Simulation summary

formula  space group  system  method  remark  result  experimental value
ordered Mg$_{0.75}$Zn$_{0.25}$O  R$\bar{3}$m  ε_[1$\bar{1}$00] = +1.6%, uniaxial  sX-LDA  -  theoretical bandgap energy 5.01 eV  -
indium sulfide  C2/m  +3% (001) biaxial strain  r2SCAN meta-GGA  -  longest S–X distance (X = first-shell neighbor) 2.880 Å; out-of-plane strain ε$_⊥$ for the (001) orientation -1.521 %  -
Zn$_6$S$_2$TeSe$_3$  P1  [001] axis strained by +1.5%, remaining dimensions unchanged  DFT (PBEsol)  doubtful  average high-frequency dielectric constant 7.362; direction-averaged n(0) 2.713  -
LaCuO$_2$  P6$_3$/mmc  -  WC  doubtful  harmonic mean of the directional hole effective masses 2.485 m₀  -
Cs$_3$RbTl$_2$In$_2$Te$_4$  Pm  -  r2SCAN meta-GGA  doubtful: two programs disagree under PBEsol  average electron effective mass 0.69 m₀  -
tulameenite (FePt$_2$Cu)  -  -  r2SCAN meta-GGA  -  wavenumber of the lowest-lying optical phonon at the Brillouin zone centre (negative if imaginary) 78.71 1/cm  -
dinickel silicide  P4/nmm  -  r2SCAN meta-GGA  -  ab-plane electron-phonon resistivity at 300 K 15.29 μΩ-cm; e-ph resistivity at 300 K (I ∥ c) 19.72 μΩ-cm; EPC constant λ 0.168; mean free path l$_e$ of conduction electrons at 300 K 16.77 nm  Ni2Si (orthorhombic, Pnma): resistivity = 25 μΩ cm (approximate)
ScAu$_4$In  Cmmm  with the lattice vectors of YAu$_4$In  optB86b-vdW  -  density of states within about 0.2 eV of the Fermi energy 0.371 states/eV per atom  -